First-principles data

* intermetallic Pd4AuSn [C2/m]: WC density of states within about 0.2 eV of the Fermi energy 0.431 states/eV per atom
* Pt4NiAu [P4/mmm]: WC density of states within about 0.2 eV of the Fermi energy 1.263 states/eV per atom, highest spin moment of any atom 0.802 Bohr magnetons
* niobium platinum germanide (NbPtGe) [P-6m2], (11-20) facet, 6.5 Å film: r2SCAN density of states within about 0.2 eV of the Fermi energy 0.778 states/eV per atom
* intermetallic Ag2GaAl6(100) [C2/m], 16.9 Å film: HSE06 density of states within about 0.2 eV of the Fermi energy 0.380 states/eV per atom
* intermetallic Zr2TiZn3 [P4/mmm]: LDA density of states within about 0.2 eV of the Fermi energy 0.350 states/eV per atom
* intermetallic Au3In4Sn2 [I-4m2]: r2SCAN-L (remark: doubtful) density of states within about 0.2 eV of the Fermi energy 0.327 states/eV per atom
* lanthanum palladium gallium silicide (LaPdGa2Si) [Imm2], (010) facet, 12.6 Å film: optB88-vdW density of states within about 0.2 eV of the Fermi energy 0.422 states/eV per atom
* intermetallic MgHf2In3(110) [P4/mmm], 4.4 Å film: vdW-DF3-opt1 density of states within about 0.2 eV of the Fermi energy 1.064 states/eV per atom
* ScSbSe(110) [P4/nmm], 5.4 Å film: LDA (remark: doubtful) density of states within about 0.2 eV of the Fermi energy 0.616 states/eV per atom
* CaMgIn [Pnma], (001) surface, 4.4 Å film: PBEsol density of states within about 0.2 eV of the Fermi energy 1.192 states/eV per atom
* TiTa2NbMo4 [R-3m], (11-20) surface, 6.8 Å film: r2SCAN density of states within about 0.2 eV of the Fermi energy 1.021 states/eV per atom
* intermetallic Be2Zr(11-20) [P6/mmm], 9.5 Å film: PBEsol density of states within about 0.2 eV of the Fermi energy 0.977 states/eV per atom
* Hf3Ti2Se8Te2 [Cm], sheet, 2 layers: rev-vdW-DF2 density of states within about 0.2 eV of the Fermi energy 0.229 states/eV per atom
* intermetallic TiVWMn [F-43m]: OFR2 density of states within about 0.2 eV of the Fermi energy 1.148 states/eV per atom, mean Fermi velocity ⟨vF⟩ 3.693 10⁵ m/s
* intermetallic RuIr4 [I4/m]: HSE12 density of states within about 0.2 eV of the Fermi energy 0.642 states/eV per atom
* indium (In) [P63/m], (10-10) facet, 10.1 Å film: PBEsol density of states within about 0.2 eV of the Fermi energy 0.353 states/eV per atom
* intermetallic HfPd4In3(100) [I4/mmm], 6.9 Å film: HSE06 density of states within about 0.2 eV of the Fermi energy 0.349 states/eV per atom
* CsCl-type OsAl(110), 6.4 Å film: LDA density of states within about 0.2 eV of the Fermi energy 0.978 states/eV per atom
* TaAu5 [C2/m]: optPBE-vdW density of states within about 0.2 eV of the Fermi energy 0.465 states/eV per atom
* WRu3Si2 [P4/mmm]: r2SCAN density of states within about 0.2 eV of the Fermi energy 0.332 states/eV per atom
* intermetallic CoAuAgSn2(11-20) [P3m1], 8.7 Å film: HSE06 density of states within about 0.2 eV of the Fermi energy 0.300 states/eV per atom, spin polarization near the Fermi level 3.48 %, highest spin moment of any atom 1.990 Bohr magnetons
* HfNb2Sn [P21/m], (100) surface, 12.7 Å film: r2SCAN+SOC density of states within about 0.2 eV of the Fermi energy 0.846 states/eV per atom
* Bi2AsTe [R-3m]: HSE06 (remark: doubtful) density of states within about 0.2 eV of the Fermi energy 0.567 states/eV per atom, mean Fermi velocity ⟨vF⟩ 9.899 10⁵ m/s
* intermetallic Cu7Zn2Ga2(010) [Imm2], 10.8 Å film: MS-B86bl density of states within about 0.2 eV of the Fermi energy 0.293 states/eV per atom
* intermetallic MnIr3Al2(10-10) [P-3m1], 11.0 Å film: PBEsol density of states within about 0.2 eV of the Fermi energy 0.568 states/eV per atom, spin polarization near the Fermi level 20.18 %, highest spin moment of any atom 3.271 Bohr magnetons
* intermetallic SrLa2(10-10) [P-3m1], 6.6 Å film: PBEsol density of states within about 0.2 eV of the Fermi energy 1.738 states/eV per atom
* Sc3Sb2S(11-20) [P-3m1], 7.8 Å film: HSE06 density of states within about 0.2 eV of the Fermi energy 0.338 states/eV per atom
* intermetallic TiFeIrGa [F-43m]: PBEsol density of states within about 0.2 eV of the Fermi energy 0.164 states/eV per atom, mean Fermi velocity ⟨vF⟩ 2.062 10⁵ m/s, shear modulus (VRH average) 116.3 GPa, aggregate Young's modulus Y (VRH) 299.9 GPa, C11 371.8 GPa, C12 169.6 GPa
* Ti2Pt2In [P4/mbm], (100) surface, 7.4 Å film: r2SCAN+SOC density of states within about 0.2 eV of the Fermi energy 0.847 states/eV per atom
* Ba8CuGa2 [C2/m], (110) surface, 10.8 Å film: r2SCAN+SOC density of states within about 0.2 eV of the Fermi energy 1.176 states/eV per atom
* intermetallic ZrPd2Zn2 [P4/mbm]: HSE06 (remark: doubtful) density of states within about 0.2 eV of the Fermi energy 0.495 states/eV per atom
* hafnium titanium nitride (HfTiN2) [P-3m1], (10-10) facet, 6.2 Å film: PBEsol density of states within about 0.2 eV of the Fermi energy 0.485 states/eV per atom